DFT results

rev-vdW-DF2 gives SiI₂OCH(CH₂N(CH₃)₂)(CH₃)* → SiIOCH(CH₂N(CH₃)₂)(CH₃)* + I* on the Ni/Si-terminated NiSi(111) surface (remark: this method missed its lab check) an activation barrier from the adsorbed reactant of 0.11 eV.
DFT (r2SCAN) predicts that La₃Ni₄Si₄ in No. 71 (structure optimized with r2SCAN, axes chosen so that c > b > a) has a ballistic conductance per area (across the (001) plane) of 0.339 ×10¹⁵ S/m², a ballistic conductance per area (across the (100) plane) of 0.556 ×10¹⁵ S/m², a ballistic conductance per area (across the (010) plane) of 0.482 ×10¹⁵ S/m², a ballistic conductance per area (across the (110) plane) of 0.512 ×10¹⁵ S/m², a ballistic conductance per area (across the (101) plane) of 0.552 ×10¹⁵ S/m² and a ballistic conductance per area (across the (011) plane) of 0.482 ×10¹⁵ S/m².
harmonic transition-state theory on r²SCAN+rVV10//rev-vdW-DF2 gives the reaction Ru(dmpd)* + O* → Ru* + CH3C(CH2)CHC(CH3)CH2O* on Ru(0001) (dmpd: 2,4-dimethylpentadienyl) (remark: the same calculation in rev-vdW-DF2 missed its lab check on barriers; the saddle is only one stage's, and another may be higher; DFT didn't follow the whole path; the saddle is mainly another motion than the bond's breaking) a log10 of the forward rate constant in s⁻¹ (200 °C, per site at unit coverages) of -14.1, a log10 of the forward rate constant in s⁻¹ (300 °C, per site at unit coverages) of -9.5, a log10 of the forward rate constant in s⁻¹ (400 °C, per site at unit coverages) of -6.2 and a log10 of the backward rate constant in s⁻¹ (300 °C, per site at unit coverages) of -0.6.
PBE0-D3(BJ)//ωB97X-D3(BJ) gives Cl atom loss from gaseous ZrF₃Cl to form ZrF₃ (remark: not checked against measurements) a bond dissociation energy at 0 K of 5.04 eV.
PBEsol (partly with r²SCAN force constants) + T-matrix and Boltzmann transport gives a Si interstitial in zinc-blende gallium monophosphide (charge state +2, free-carrier scattering neglected, defect concentration 1 × 10²⁰ cm⁻³, T = 300 K, RTA) (remark: the same calculation in r2SCAN missed its lab check on dopants that give free carriers; the defect's scattering is probably a little low; from a small supercell, whose images affect the defect strongly) a phonon frequency (below which 50% of the heat is carried) of 1.6 THz and a phonon mean free path (below which 50% of the heat is carried) of 740 nm.
optB88-vdW//rev-vdW-DF2 predicts that AlH2Cp adsorbed on Al/Co-terminated CoAl(110) (remark: the same calculation in rev-vdW-DF2 missed its lab check) has a formation energy (against AlH2Cp(g)) of -3.57 eV and a formation energy (against Al(s), CH4(g) and H2(g)) of 2.83 eV.
LAK on r²SCAN geometries gives a Zn atom (neighbours O at 1.87 and 1.95 Å; H at 1.96 Å; nearest metal Ga at 2.54 Å; 1.85 Å from the defect) at an O vacancy holding one H (charge 0; as H on metal; the missing O was bonded to 1 Ga and 2 Zn; nearest metals Zn at 1.9 Å, Ga at 1.9 Å, Zn at 2.2 Å, Ga at 2.8 Å and Zn at 2.9 Å) in amorphous form of InGaZnO₄ (remark: not checked against measurements; a learned potential made the glass; the structure isn't a minimum in HSE06; the isotropic part lacks core polarization; this form is never the stable one in HSE06) an isotropic ⁶⁷Zn hyperfine coupling of 310 MHz, a principal ⁶⁷Zn hyperfine value (smallest in size) of 294 MHz, a principal ⁶⁷Zn hyperfine value (middle in size) of 299 MHz and a principal ⁶⁷Zn hyperfine value (largest in size) of 338 MHz.
DFT-PBEsol gives pseudomorphic Co on Au(110) (remark: the same calculation in r2SCAN+rVV10 missed its lab check on wetting; two layers have merged into one denser, buckled layer; includes a change of the substrate itself; a form with a torn or sheared substrate is lower) an energy per atom to add monolayer 2 from the unstrained bulk metal of 0.87 eV.
PBE0-D3(BJ)//ωB97X-D3(BJ) predicts that gaseous CHCl=CHCl (name: (Z)-1,2-dichloroethylene) has a vertical ionization energy of 9.58 eV.
DFT (r2SCAN) predicts that an N dangling bond (backed by three Ga) near the interface of SiO2 on GaN(1-100) (1.0 Å into the GaN from interface 1) (remark: one site in one model; shallow levels aren't counted) has a stable charge with the Fermi level at the VBM of GaN of 0.00 e and a stable charge with the Fermi level at the CBM of GaN of -1 e.
RPBE predicts that interstitial H in Al in Fm-3m (in the lowest form on its migration path) (remark: a rival form or path lies close; the same calculation in PBEsol missed its lab check) has an isotropic principal value of the elastic dipole (positive if it expands the crystal) of 2.1 eV.
RPBE//rev-vdW-DF2 predicts that Al(CH₃)I dissociation into AlI and CH₃ on the Al-terminated (110) surface of γ-TiAl has an activation barrier from the adsorbed reactant of 0.42 eV.
scalar-relativistic r²SCAN predicts that an isolated neutral Hf–Pt atom pair (spin-polarized (unrestricted), lowest state found) has an expectation value of S² (1 Å apart) of 2.03, an expectation value of S² (1.1 Å apart) of 2.02, an expectation value of S² (1.2 Å apart) of 2.01, an expectation value of S² (1.3 Å apart) of 2.01, an expectation value of S² (1.4 Å apart) of 2.01 and an expectation value of S² (1.5 Å apart) of 0.56.
r²SCAN ΔSCF on r²SCAN+rVV10 geometries predicts that an F atom (in C4F5; bonded to C; F-C 1.38 Å; one of 2 alike) of reacted hexafluorobutadiene (split into C4F5 (on Hf and O) and F (on Hf)) on clean m-HfO₂(-111) (adsorbate coverage of 0.76 per nm²) (remark: its lab check passed, but had no case like this; other products may be lower) has a core-level F 1s binding energy (from the vacuum level of the adsorbate-free surface, calibrated to one measured line) of 692.04 eV.
PBE0-D3(BJ) on r²SCAN+rVV10 geometries gives the reaction Si-C + HF → Si-F + H-C of one molecule with one Si-C bond in amorphous SiCN:H dielectric whose H atomic fraction is 39% (represented by Si₃₆N₂₂C₂₈H₅₄) (single representative site, bond length 1.85 Å, nearest neighbors 1 H, 1 N and 2 C for the attacked Si and 1 H and 3 Si for the leaving C, whose other bonds lie at 106°, 110° and 116° to the breaking bond) (remark: barely checked against measurements; the glass is a bond-switching model; probably about 0.2 eV too low, to judge by coupled cluster on molecules) a transition-state energy (relative to the free gas and the empty glass) of 1.87 eV and an activation barrier (from the molecule's lowest state beside the bond) of 2.50 eV.
rev-vdW-DF2 predicts that SiMe2Cl2 adsorbed on Ir(111), with a quarter layer of O in fcc hollows (2×2) (coverage 0.98 × 10¹⁴ cm⁻², molecular state) (remark: not checked against measurements; at best metastable, as a reacted form is lower in r2SCAN+rVV10) has an adsorption energy (negative if bound) of -0.69 eV.
CCSD(T) with measured sublimation enthalpies gives the reaction Rh(EtCp)(cod)(g) + 15 (CH3)2NNH2(g) → Rh(s) + 15 CH3NCH2(g) + 15 HCN(g) + 51/2 H2(g) (cod: 1,5-cyclooctadiene) a reaction enthalpy at 298 K of 18.56 eV.
ωB97X-D3(BJ) predicts that an intermediate of the gas-phase reaction HCl + Si(NH2)4 → NH3 + SiCl(NH2)3 (singlet, whose only reacting bonds are the old Si-N and the new H-N; second reactant: a molecular model of an amino group; surface modeled: silicon nitride) has a Si-Cl distance (bond that the reaction forms) of 3.40 Å and a Si-Cl Mayer bond order (bond that the reaction forms) of 0.11.
RPBE//rev-vdW-DF2 gives the reaction CoCl* + H* → Co* + HCl* on Si-terminated CoSi2(111) precovered with 8.1 Cl per nm² (periodic surface cell of 1.12 square nanometres) (remark: the layer rearranges into a higher form than its reference, and a lower one may exist; only an estimate, as no saddle converged) an energy of the transition state less that on the clean surface, both relative to the gas of 3.03 eV.
DFT (r2SCAN) predicts that an In atom (bonded to 7 O; 3.68 Å from the defect) at an O vacancy (charge +2; the missing O was bonded to 3 In; nearest metals In at 2.2 Å, In at 2.6 Å, In at 2.7 Å, In at 3.4 Å and In at 3.7 Å) in amorphous form of In₂O₃ (remark: not checked against measurements; a learned potential made the glass; includes a lasting rearrangement of the glass; without the cell's charged background, about 0.2 eV higher per unit of positive charge; with the core hole its sign may differ) has an initial-state In 1s binding-energy shift (relative to its element's mean in the defect-free film) of 0.33 eV and an initial-state In 1s binding-energy shift (relative to the same atom without the defect) of 0.14 eV.
hybrid DFT (HSE06) predicts that Ti adatom on freestanding monolayer 1T-HfS₂ (remark: such sites, shapes and spins missed their lab check) has a height of the Ti atom above the sheet's outer atomic plane (charge -2) of 0.82 Å and a Bader charge of the Ti atom (charge -2) of 1.18 e.
transition-state theory on rev-vdW-DF2//r²SCAN+rVV10 predicts that the reaction MoO2Cl2 → MoOCl2* + O* at a full inhibitor layer of 3-hexyne (bound by hexyne → C6H9* + ½ H2; 3.3 per nm²) on clean Mo(110) surface (1.54 nm² periodic slab, gas held at 10 Pa) (remark: not checked against measurements; from a constrained structure, not a true saddle; the adsorbed precursor is ionized, so this holds only at about one per cell; the top may be a constrained point on the way into the layer; with estimated vibrations) has a log10 of the rate constant of the reaction from the adsorbed state in s⁻¹ (400 °C) of 3.7.
r²SCAN+rVV10 gives one triplet O2 molecule in amorphous HfSiO₄ network (at rest in the lowest-energy site of one cell, centered 2.92 Å from the nearest atom of the pristine glass, shortest O–O contact 2.89 Å) (remark: a learned potential made the glass; the search can miss sites where the gas takes an electron or reacts) a Bader charge of the molecule of -0.02 e, a share of the free molecule's spin that stays on it of 0.99, a bond length in the molecule of 1.225 Å, a largest displacement of an atom of the glass of 0.04 Å and a strain energy of the glass of 0.01 eV.
harmonic transition-state theory on RPBE//rev-vdW-DF2 gives SiH₃N(CH₃)₂* dissociation to SiH₂N(CH₃)₂* + H* over Si-terminated TiSi(210) (lattice constants b < c < a) a log10 of the forward rate constant in s⁻¹ (200 °C) of 13.0, a log10 of the forward rate constant in s⁻¹ (300 °C) of 13.0, a log10 of the forward rate constant in s⁻¹ (400 °C) of 13.1, a log10 of the backward rate constant in s⁻¹ (300 °C, per site at unit coverages) of 11.1 and a log10 of the reaction probability per collision from the gas (300 °C) of -2.6.